{"compound": "CH2CNH* on Si-terminated CoSi2(111)", "method": "r2SCAN+rVV10//rev-vdW-DF2", "remark": "the same calculation in rev-vdW-DF2 missed its lab check", "adsorption energy, with more negative values meaning stronger binding [eV]": -2.58, "formation energy relative to CH4(g), NH3(g) and H2(g) [eV]": 2.19}
{"compound": "SOCl2 adsorbed on the clean anatase TiO2(101) surface", "system": "molecularly adsorbed at 0.86 per nm²", "method": "HSE06-D3//r2SCAN+rVV10", "remark": "not checked against measurements", "Ead (negative values indicate attraction to the surface) [eV]": -0.91}